First-principles data

Within DFT (r2SCAN), N substituting for O in monoclinic HfO₂ (on the O site with 3 Hf neighbours at a mean 2.08 Å, net spin 1 μB at charge +4 and 0 μB at charge +3, in a metastable form at charge +4) (remark: it has rearranged away from the named sites; one charge is never the lowest (negative U); from an extrapolated curve; such barriers missed their lab check, and real ones can be far lower) is found to have a Marcus barrier for electron capture in charge state +4 of 1.72 eV.
A defect pair of substitutional Au and substitutional C in Si (net spin 1 μB at charge 0 and 2 μB at charge -1) was studied in DFT (r2SCAN) (remark: the spin is unsure; other motions may carry the capture; such barriers missed their lab check, and real ones can be far lower), where its Marcus-theory energy barrier to hole capture, initial charge -1 equals 0.44 eV.